Calculated properties

We ran vdW-DF3-opt2 on the (10-10) Zr6VGa2 surface [P-62m] (19.6-Å-thick slab) and found that its E_vac − EF is 3.83 eV.
When the (10-11) Co2Cu2Al surface [R-3m] (6.6-Å-thick slab) is calculated with HSEsol (remark: doubtful), the E_vac − EF is 4.24 eV.
We ran PBEsol on the (100) HfAu5 surface [C2/m] (13.2-Å-thick slab) and found that its E_vac − EF is 5.10 eV.
Experiment gives Mn (bcc) a work function of 4.1 eV. We ran PBEsol on a (10-11)-oriented surface of manganese (Mn) [R-3m] (10.6-Å-thick slab) (remark: doubtful) and found that its E_vac − EF is 4.80 eV.